Calculated properties

Q: What does HSE06 give for CdTaO3F (space group P21/m)?
A: The calculated minimum direct band gap is 5.55 eV, the calculated band-gap energy (incl. SOC) is 5.46 eV and the calculated min. direct gap (incl. SOC) is 5.54 eV.

Task: estimate the r2SCAN+U result for CsVF3 (space group Pm-3m).
Answer: calculated minimum direct band gap 3.74 eV

Q: What does HSE06 give for BO3PSr3 (space group P63/mmc)?
A: The calculated minimum direct band gap is 3.16 eV and the calculated band-gap energy (incl. SOC) is 2.91 eV.

Task: estimate the HSE06 result for C20H28N4NiO14 (space group P-1).
Answer: calculated minimum direct band gap 4.25 eV

Task: estimate the HSE06 result for F6GeK2 (space group P63mc).
Answer: calculated minimum direct band gap 8.79 eV and calculated band-gap energy (incl. SOC) 8.78 eV

Q: What does HSE06 give for CuKO2Rb2 (space group Pnnm)?
A: The calculated minimum direct band gap is 2.92 eV and the calculated band-gap energy (incl. SOC) is 2.78 eV.

Task: estimate the HSE06 result for Ag3BO3 (space group P63/mmc).
Answer: calculated minimum direct band gap 1.60 eV, calculated band-gap energy (incl. SOC) 0.63 eV and calculated min. direct gap (incl. SOC) 1.59 eV

Q: What does HSE06 give for GdHf2LaO7 (space group Imma)?
A: The calculated minimum direct band gap is 5.48 eV and the calculated band-gap energy (incl. SOC) is 5.32 eV.

Q: What does HSE06 give for GaF3 (space group R-3c)?
A: The calculated minimum direct band gap is 7.77 eV and the calculated band-gap energy (incl. SOC) is 7.75 eV.
As measured, GaF3 (R-3c) has a band gap of 9.8 eV.

Q: What does HSE06 give for BaF9Mn2Tl3 (space group P-3m1)?
A: The calculated minimum direct band gap is 3.94 eV and the calculated band-gap energy (incl. SOC) is 3.73 eV.

Q: What does HSE06 give for Al2F9Sc (space group P-3m1)?
A: The calculated minimum direct band gap is 9.35 eV and the calculated band-gap energy (incl. SOC) is 9.31 eV.

Task: estimate the HSE06 result for UH4C8O6 (space group P-1).
Answer: calculated minimum direct band gap 3.30 eV, calculated band-gap energy (incl. SOC) 3.14 eV and calculated min. direct gap (incl. SOC) 3.22 eV

Task: estimate the r2SCAN+rVV10 result for NH4CN7 (space group P21).
Answer: calculated minimum direct band gap 3.78 eV

Task: estimate the r2SCAN+rVV10 result for C18H20CuN2O4 (space group P-1).
Answer: calculated minimum direct band gap 1.60 eV

Q: What does HSE06 give for Br3PRb (space group P-1)?
A: The calculated minimum direct band gap is 3.47 eV and the calculated band-gap energy (incl. SOC) is 3.22 eV.

Q: What does HSE06 give for Cs2CuRb3Sb2 (space group R-3m)?
A: The calculated minimum direct band gap is 1.80 eV, the calculated band-gap energy (incl. SOC) is 1.53 eV and the calculated min. direct gap (incl. SOC) is 1.65 eV.

Q: What does HSE06 give for S2Te (space group P-3m1)?
A: The calculated minimum direct band gap is 0.84 eV, the calculated band-gap energy (incl. SOC) is 0.57 eV and the calculated min. direct gap (incl. SOC) is 0.72 eV.

Task: estimate the r2SCAN+rVV10 result for BrCl4Os (space group P-1).
Answer: calculated minimum direct band gap 0.81 eV and calculated band-gap energy (incl. SOC) 0.67 eV

Q: What does GW (G₀W₀@r2SCAN) give for AgFSSr (space group P4/nmm)?
A: The calculated minimum direct band gap is 2.65 eV, the Z_VBM is 0.77, the Z_CBM is 0.81, the calculated band-gap energy (incl. SOC) is 2.64 eV and the calculated min. direct gap (incl. SOC) is 2.64 eV.

Q: What does GW (G₀W₀@r2SCAN) give for Li2O3Pb (space group C2/c)?
A: The calculated minimum direct band gap is 2.76 eV, the Z_VBM is 0.74, the Z_CBM is 0.78, the calculated band-gap energy (incl. SOC) is 2.56 eV and the calculated min. direct gap (incl. SOC) is 2.76 eV.

Q: What does HSE06 give for F6Rb2RhTl (space group Fm-3m)?
A: The calculated minimum direct band gap is 4.38 eV, the calculated band-gap energy (incl. SOC) is 4.14 eV and the calculated min. direct gap (incl. SOC) is 4.18 eV.

Q: What does HSE06 give for O5PTiTl (space group Pna21)?
A: The calculated minimum direct band gap is 3.94 eV, the calculated band-gap energy (incl. SOC) is 3.93 eV and the calculated min. direct gap (incl. SOC) is 3.93 eV.

Q: What does HSE06 give for NaO4PbV (space group P21/m)?
A: The calculated minimum direct band gap is 4.92 eV, the calculated band-gap energy (incl. SOC) is 4.37 eV and the calculated min. direct gap (incl. SOC) is 4.72 eV.

Q: What does r2SCAN give for CeO12Rb2Te3 (space group R-3m)?
A: The calculated minimum direct band gap is 2.15 eV and the calculated band-gap energy (incl. SOC) is 2.11 eV.

Task: estimate the HSE06 result for B2Mg4O25S6 (space group P-3).
Answer: calculated minimum direct band gap 8.22 eV and calculated band-gap energy (incl. SOC) 8.22 eV

Task: estimate the HSE06 result for F4LaLi (space group I41/a).
Answer: calculated minimum direct band gap 9.93 eV and calculated band-gap energy (incl. SOC) 9.84 eV

Q: What does HSE06 give for AlK2P2Rb (space group Ibam)?
A: The calculated minimum direct band gap is 1.39 eV and the calculated band-gap energy (incl. SOC) is 1.39 eV.

Task: estimate the r2SCAN+rVV10 result for Ag2GeTe4Tl2 (space group Fmm2).
Answer: calculated minimum direct band gap 0.53 eV and calculated band-gap energy (incl. SOC) 0.22 eV

Q: What does r2SCAN give for AsNaS4Yb (space group Ama2)?
A: The calculated minimum direct band gap is 0.10 eV and the calculated band-gap energy (incl. SOC) is 0.00 eV.

Q: What does HSE06 give for Sb(SeO3)F (space group P21/m)?
A: The calculated minimum direct band gap is 4.97 eV, the calculated band-gap energy (incl. SOC) is 4.78 eV and the calculated min. direct gap (incl. SOC) is 4.91 eV.

Task: estimate the HSE06 result for GaMnO5Sr2 (space group Ima2).
Answer: calculated minimum direct band gap 3.01 eV

Q: What does HSE06 give for Cu2ZrSe2S (space group C2/m)?
A: The calculated minimum direct band gap is 1.44 eV and the calculated band-gap energy (incl. SOC) is 1.08 eV.